Simulation summary

Crystal, Symmetry, Theory, Remark, Result
orthorhombic Au1 Bi1, Pmma, r2SCAN+rVV10, -, formation energy 0.05 eV per atom
magnesium manganese silicate olivine, -, r2SCAN+U, -, largest atomic moment 4.24 μB; magnetisation 0.00 T; lead of parallel spins over the best other order -14 meV per magnetic atom
Sr3Ni2In3, Cmcm, DFT-r2SCAN, -, shear modulus 19 GPa; Young's modulus 49 GPa
(001) orthorhombic Ru1 Y2 surface, Pnma, DFT-r2SCAN, "on (001), next to Ru and Y", energy of CH4's fragments side by side in r2SCAN -0.52 eV